freestanding Hf0.5Zr0.5O2 membrane with (-111) faces and 5 cation layers, derived from the monoclinic P21/c polymorph, Hf/Zr/Hf/Zr plane sequence, 2 O replaced per side per 44 Å² cell, with 2 F for every O removed
functional: r2SCAN+rVV10
remark: not checked against measurements
longitudinal surface stress along the 6.73 Å edge of the surface cell (negative if compressive): -0.09 N/m
surface stress in the in-plane direction orthogonal to the 6.73 Å edge of the surface cell (positive values tensile): -0.47 N/m
magnitude of the surface shear stress along the 6.73 Å cell edge: 0.82 N/m